Calculated properties

AlAs3In5P2Sb (#8) was studied in GGA-PBE (remark: doubtful: it includes the strain energy of another functional's geometry), where its excess enthalpy over a mechanical mixture of Cm In6P2As3Sb and Cm Al6P2As3Sb equals 16.98 meV atom⁻¹.